Calculated properties

DFT (r2SCAN) predicts that RbC3O3N7 (space group No. 29) has a calculated band gap of 2.50 eV.
hybrid DFT (HSE06) gives K10Be4O9 (space group No. 2) a calculated band gap of 4.06 eV.